* nitrogen-on-oxygen substitutional defect in Ga₂O₃ (amorphous), mean over sites, Fermi level at the conduction band minimum, against ½N2 and ½O2: DD-PBE0 (remark: a learned potential made the glass; not checked against measurements, and a related check on crystals missed; a single hole may be bound too weakly) formation energy (charge 0) 4.71 eV